Simulation summary

a single Mo adatom on Mo(110) with Bi in a quarter of its top layer / RPBE (remark: not checked against measurements; the adatom is metastable, as it's lower once it enters or rearranges the surface; it may sink or react before it hops; the adatom is partly embedded, or the surface buckles under it; the added element's arrangement is assumed) / hopping diffusion barrier in the easiest direction: 0.928 eV / hopping diffusion barrier in the second easiest direction: 1.308 eV / barrier for exchange with a surface atom: 0.335 eV
monoclinic gallium oxide, carbon at an interstitial site, spin magnetic moments of 1 and 0 μB in charge states +3 and +2, respectively, metastable in charge state +3 / DD-r2SCAN (remark: one charge is never the lowest (negative U)) / transition level above valence band (+3/+2): 1.62 eV / transition level below conduction band (+3/+2): 3.93 eV
pristine ruthenium (0001) substrate, Si atom (bonded to 3 C and Cl) of intact adsorbed SiMe3Cl, θ = 0.99 nm⁻² / RPBE ΔSCF on r2SCAN+rVV10 geometries (remark: its lab check passed, but had no case like this; at best metastable, as a reacted form is lower) / core-level Si 2p3/2 binding energy (from the Fermi level, calibrated to one measured line): 101.20 eV
an isolated pair of neutral Mg and Os atoms, lowest electronic state found, head-on collision, by centre-of-mass energy / scalar-relativistic r2SCAN (remark: not checked against measurements; lacks spin-orbit coupling, which matters here) / distance of closest approach (at 1 eV): 1.939 Å / distance of closest approach (at 3 eV): 1.806 Å / distance of closest approach (at 10 eV): 1.551 Å / distance of closest approach (at 30 eV): 1.289 Å / distance of closest approach (at 100 eV): 1.014 Å
4H-silicon carbide, fluorine–phosphorus defect pair (F_C–P_Si), 4H polytype, charge +1, spin 1/2, on the hexagonal site of Si and the quasi-cubic site of C, about C1 symmetry, nucleus: Si with 4 C at 1.88 to 1.91 Å, 3.09 Å from the atom with the most spin / HSE06 (remark: the isotropic part lacks core polarization) / isotropic ²⁹Si hyperfine coupling a: -20.4 MHz / axial ²⁹Si hyperfine coupling b (A∥ = a + 2b): -2.29 MHz
H-covered AlN(000-1), reaction Mg(C5H5)2(g) + H* → MgC5H5* + C5H6(g) (exchange with a surface group; the molecule's C atom bonds to the surface group's H atom, and the rest of the molecule stays on the surface) at a surface N atom, H on three top atoms in four, 1.00 nm² cell / RPBE//r2SCAN+rVV10 (remark: not checked against measurements; crowded by its periodic images) / activation barrier (from an intermediate): 1.33 eV / transition-state energy (relative to the separated reactants): 1.85 eV / reverse barrier (from an intermediate): 0.27 eV
pristine (110) facet of rutile-type TiO2, surface Ti atom (bonded to 5 O, and to N of the adsorbate; 1.0 Å below the adsorbate-free surface's top heavy atom) beside the adsorbed product of the step Hf(NMe2)4 → Hf(NMe2)3* + NMe2*, θ = 0.87 nm⁻² / r2SCAN on r2SCAN+rVV10 geometries (remark: the product may have lower forms; less sure, as electrons probably drifted into a level that the hole pulls down) / Bader charge of Ti (with the core hole, counting its charge): 2.00 e
the gas-phase reaction Ti(CH3)2Cp2 → Ti(CH2)Cp2 + CH4 / PBE0-D3(BJ) (remark: the same calculation in ωB97M-V missed its lab check on main-group barriers) / activation enthalpy at 298 K (one step): 122.6 kJ/mol / activation entropy at 298 K and 1 bar (one step): -18 J/(mol K)
gaseous GeH3Ph, name: phenylgermane / PBE0-D3(BJ)//ωB97X-D3(BJ) (remark: not checked against measurements) / vertical ionization energy: 9.06 eV / adiabatic ionization energy: 8.85 eV
InGaZnO4 quenched into the amorphous state at 3 K ps⁻¹, Ga atom (bonded to 5 O at 1.89 to 2.10 Å), defect-free, melt-quenched sample 1 / r2SCAN (remark: such values missed their lab check; a learned potential made the glass) / quadrupole coupling C_Q of ⁷¹Ga: -11.3 MHz / field-gradient asymmetry η: 0.25
hydroxylated monoclinic HfO2(-111), with 2.3 terminal OH and 2.3 bridging OH per nm², after replacing 4.6 OH per nm² by F, reaction OH(surface) + HF(g) → F(surface) + H2O(g), 1.31 nm² cell / rev-vdW-DF2//r2SCAN+rVV10 (remark: not checked against measurements) / mean reaction energy (from zero up to this coverage): -0.39 eV / mean reaction energy (from 3.1 per nm² up to this coverage): -0.31 eV
gas-phase dissociative electron attachment e⁻ + MoO2Et → MoO2 + C2H5⁻ / ωB97M-V//ωB97X-D3(BJ) (remark: not checked against measurements) / thermochemical threshold energy at 0 K: 3.34 eV
dissociation step *WO(OH)Cl2 → *WOCl2 + *OH on the (110) facet of W / harmonic transition-state theory on RPBE//rev-vdW-DF2 (remark: further bonds break past the saddle) / log10 of the forward rate constant in s⁻¹ (200 °C): 2.0 / log10 of the forward rate constant in s⁻¹ (300 °C): 3.8 / log10 of the forward rate constant in s⁻¹ (400 °C): 5.0 / log10 of the backward rate constant in s⁻¹ (300 °C, per site at unit coverages): 3.9
gaseous GaMeI, name: iodo(methyl)gallium / ωB97M-V//ωB97X-D3(BJ) / Ga 4s share of the extra electron's orbital in the relaxed anion: 31 % / Ga 4p share of the extra electron's orbital in the relaxed anion: 25 % / C 2p share of the extra electron's orbital in the relaxed anion: 19 % / I 5p share of the extra electron's orbital in the relaxed anion: 14 % / share of the extra electron's orbital in the relaxed anion that lies outside the free atoms' occupied shells: 5 % / root-mean-square radius of the extra electron's orbital in the relaxed anion: 2.2 Å
(101) surface of α-cristobalite SiO2 with 4.9 Q³ silanols/nm², band of the Ru-C stretch of CH bonded to two C and Ru (mixed with the skeletal bend at Ru bonded to five C and two O; skeletal bend at CH bonded to two C and Ru; one mode per cell) at the reacting site after the step O-H* + Ru(EtCp)(dmpd) → O-Ru(EtCp)* + Hdmpd (dmpd = 2,4-dimethylpentadienyl), 1.6 nm² per periodic cell / rev-vdW-DF2 (remark: not checked against measurements; the product may have lower forms; less sure, as it couples to atoms that were held) / infrared intensity (per cell, field normal to the surface): 1.1 km/mol
wurtzite GaN containing 33.3 at.% gadolinium relative to total cations, (0001) film, -2% biaxial strain, one Ga32Gd16N48 SQS / r2SCAN (remark: not checked against measurements) / electromechanical coupling kt²: 2.8 %
the reaction Rh(acac)(cod)(g) + 11 HCOOH(g) → Rh(s) + 24 CO(g) + 41/2 H2(g), acac: acetylacetonate, cod: 1,5-cyclooctadiene / RPBE//rev-vdW-DF2 (remark: this method missed its lab check, putting depositions too far uphill) / electronic reaction energy: 26.08 eV / reaction free energy with each gas at 1 bar (200 °C): -1.07 eV / reaction free energy with each gas at 1 bar (300 °C): -5.60 eV / reaction free energy with each gas at 1 bar (400 °C): -10.16 eV
gas-phase dissociation HfCp2(OH) → HfCp(OH) + Cp / ωB97M-V//ωB97X-D3(BJ) (remark: not checked against measurements; spin-contaminated) / bond dissociation energy at 0 K: 4.33 eV
Si2ON2 (space group Cmc21), H on O's site / G0W0 from r2SCAN + r2SCAN relaxation energies (remark: the carriers may be the host's own; the host's gap may be too narrow; the carriers probably lie mostly on the host's atoms; not converged with the cell's size; not checked against measurements) / transition level above valence band (+1/-1): 4.28 eV
wurtzite Al0.67Sc0.33N containing 16.7 at.% lanthanum relative to total cations, ε = -1% (biaxial), (0001) film, Al24Sc16La8N48 SQS supercell, collective wurtzite-to-wurtzite inversion via the layered-hexagonal geometry / r2SCAN (remark: not checked against measurements) / switching barrier: 298.0 meV per formula unit / energy of the reversed state relative to the start, with the dopants left in place: 1.2 meV per formula unit / spontaneous polarization (half the charge switched along c): 101.2 μC/cm²
Al(N(CH3)2)2F* → Al(N(CH3)2)2* + F* on the Al/Rh-terminated RhAl(110) surface / RPBE//rev-vdW-DF2 / activation barrier from the adsorbed reactant: 0.74 eV / energy of the transition state relative to the gas-phase reactant: -0.46 eV
LuRu (space group Pm-3m), r2SCAN-relaxed structure / PBEsol + Boltzmann transport with a constant mean free path (remark: not checked against measurements) / transverse orbital magnetoresistance Δρ/ρ (averaged over three axes, with field times mean free path at 100 T nm): 0.62 % / transverse orbital magnetoresistance Δρ/ρ (averaged over three axes, with field times mean free path at 1000 T nm): 20 % / longitudinal orbital magnetoresistance Δρ/ρ (averaged over three axes, with field times mean free path at 100 T nm): 0.32 % / longitudinal orbital magnetoresistance Δρ/ρ (averaged over three axes, with field times mean free path at 1000 T nm): 8.8 %
the gas-phase ion-pair formation e⁻ + RuFCl2 → RuFCl⁺ + Cl⁻ + e⁻ / PBE0-D3(BJ)//ωB97X-D3(BJ) (remark: not checked against measurements) / thermochemical threshold energy at 0 K: 8.95 eV
aqueous [Hg(OH)3]⁻, T-shaped, singlet / ωB97M-V/SMD//B3LYP-D4 with no outer waters / lowest Wiberg bond order from Hg to hydroxide: 0.08 / highest Wiberg bond order from Hg to hydroxide: 0.41